First-principles data

- CaBi (P4/mmm), (110) surface, 10.5 Å film: r2SCAN+D3(BJ) workfunction 3.4 eV
- OsAl, (110)-oriented film, about 11 Å thick, with Ru for the outermost Os: OFR2 workfunction 4.7 eV